DFT (r2SCAN) predicts that RuZr2Sc (#44) has an interband contribution to ε2 at 3 eV of 15 and an interband contribution to ε2 at 5 eV of 10. DFT (r2SCAN) gives VCeLaN4 (#63) an interband contribution to ε2 at 3 eV of 11 and an interband contribution to ε2 at 5 eV of 6.7. DFT (r2SCAN) predicts that AlAg2Sr (#62) has an interband contribution to ε2 at 0.5 eV of 42, an interband contribution to ε2 at 0.75 eV of 42, an interband contribution to ε2 at 1 eV of 49, an interband contribution to ε2 at 1.25 eV of 34, an interband contribution to ε2 at 1.5 eV of 30 and an interband contribution to ε2 at 2 eV of 20. DFT (r2SCAN) gives Rh6BaGe3Si (#187) an interband contribution to ε2 at 3 eV of 14 and an interband contribution to ε2 at 5 eV of 7.9. r²SCAN+rVV10 gives TiSiTe (P4/nmm) an interband contribution to ε2 at 0.5 eV of 22, an interband contribution to ε2 at 0.75 eV of 9.3, an interband contribution to ε2 at 1 eV of 12, an interband contribution to ε2 at 1.25 eV of 13, an interband contribution to ε2 at 1.5 eV of 14 and an interband contribution to ε2 at 2 eV of 16. DFT (r2SCAN) gives Tl5Pr3 (#63) an interband contribution to ε2 at 0.5 eV of 58, an interband contribution to ε2 at 0.75 eV of 45, an interband contribution to ε2 at 1 eV of 41, an interband contribution to ε2 at 1.25 eV of 31, an interband contribution to ε2 at 1.5 eV of 27 and an interband contribution to ε2 at 2 eV of 21. DFT (r2SCAN) predicts that Sc3OsC4 (C2/m) has an interband contribution to ε2 at 0.5 eV of 6.7, an interband contribution to ε2 at 0.75 eV of 11, an interband contribution to ε2 at 1 eV of 12, an interband contribution to ε2 at 1.25 eV of 13, an interband contribution to ε2 at 1.5 eV of 14 and an interband contribution to ε2 at 2 eV of 15. DFT (r2SCAN) predicts that ordered Hf0.5Zr2.5N2 (#12) has an interband contribution to ε2 at 0.5 eV of 44, an interband contribution to ε2 at 0.75 eV of 33, an interband contribution to ε2 at 1 eV of 33, an interband contribution to ε2 at 1.25 eV of 23, an interband contribution to ε2 at 1.5 eV of 23 and an interband contribution to ε2 at 2 eV of 20. DFT (r2SCAN) predicts that HfLa3P5 (#193) has an interband contribution to ε2 at 0.5 eV of 24, an interband contribution to ε2 at 0.75 eV of 11, an interband contribution to ε2 at 1 eV of 3.8, an interband contribution to ε2 at 1.25 eV of 4.2, an interband contribution to ε2 at 1.5 eV of 7.1 and an interband contribution to ε2 at 2 eV of 13. DFT (r2SCAN) gives Sn4IrNiCa2 (#38) an interband contribution to ε2 at 3 eV of 14 and an interband contribution to ε2 at 5 eV of 8.5. DFT (r2SCAN) gives Pd2SrAs2 (#139) an interband contribution to ε2 at 3 eV of 6.9 and an interband contribution to ε2 at 5 eV of 7.6. DFT (r2SCAN) gives AuPd7Se2 (#139) an interband contribution to ε2 at 3 eV of 10 and an interband contribution to ε2 at 5 eV of 4.2. DFT (r2SCAN) predicts that Nb4GeB2P (P-6m2) has an interband contribution to ε2 at 3 eV of 16 and an interband contribution to ε2 at 5 eV of 15. DFT (r2SCAN) predicts that Zr2Ni3Al5 (Cmc21) has an interband contribution to ε2 at 3 eV of 14 and an interband contribution to ε2 at 5 eV of 9.4. DFT (r2SCAN) predicts that HfPd8In2 (C2/m) has an interband contribution to ε2 at 0.5 eV of 91, an interband contribution to ε2 at 0.75 eV of 58, an interband contribution to ε2 at 1 eV of 35, an interband contribution to ε2 at 1.25 eV of 27, an interband contribution to ε2 at 1.5 eV of 22 and an interband contribution to ε2 at 2 eV of 20. DFT (r2SCAN) predicts that SnNi2Nb2 (#65) has an interband contribution to ε2 at 3 eV of 21 and an interband contribution to ε2 at 5 eV of 11. DFT (r2SCAN) gives GaIrLa (#189) an interband contribution to ε2 at 0.5 eV of 84, an interband contribution to ε2 at 0.75 eV of 40, an interband contribution to ε2 at 1 eV of 39, an interband contribution to ε2 at 1.25 eV of 30, an interband contribution to ε2 at 1.5 eV of 23 and an interband contribution to ε2 at 2 eV of 18. DFT (r2SCAN) predicts that Sc2Zn2Al (P4/mbm) has an interband contribution to ε2 at 3 eV of 7.5 and an interband contribution to ε2 at 5 eV of 11. DFT (r2SCAN) predicts that SrZn2Al (Pnma) has an interband contribution to ε2 at 3 eV of 13 and an interband contribution to ε2 at 5 eV of 4.3. DFT (r2SCAN) predicts that Ir3NbTa2 (#74) has an interband contribution to ε2 at 3 eV of 26 and an interband contribution to ε2 at 5 eV of 16. DFT (r2SCAN) predicts that CaAg6Ga2 (P4/mmm) has an interband contribution to ε2 at 0.5 eV of 79, an interband contribution to ε2 at 0.75 eV of 78, an interband contribution to ε2 at 1 eV of 46, an interband contribution to ε2 at 1.25 eV of 27, an interband contribution to ε2 at 1.5 eV of 16 and an interband contribution to ε2 at 2 eV of 9.0. DFT (r2SCAN) predicts that Ag2MgLa8 (#12) has an interband contribution to ε2 at 0.5 eV of 93, an interband contribution to ε2 at 0.75 eV of 63, an interband contribution to ε2 at 1 eV of 49, an interband contribution to ε2 at 1.25 eV of 41, an interband contribution to ε2 at 1.5 eV of 33 and an interband contribution to ε2 at 2 eV of 20. r²SCAN+U gives Cu3MgNi4O12 (Im-3) an interband contribution to ε2 at 0.5 eV of 22, an interband contribution to ε2 at 0.75 eV of 18, an interband contribution to ε2 at 1 eV of 18, an interband contribution to ε2 at 1.25 eV of 12, an interband contribution to ε2 at 1.5 eV of 10 and an interband contribution to ε2 at 2 eV of 7.6. DFT (r2SCAN) predicts that AuY2Si (#38) has an interband contribution to ε2 at 0.5 eV of 27, an interband contribution to ε2 at 0.75 eV of 22, an interband contribution to ε2 at 1 eV of 24, an interband contribution to ε2 at 1.25 eV of 16, an interband contribution to ε2 at 1.5 eV of 23 and an interband contribution to ε2 at 2 eV of 19.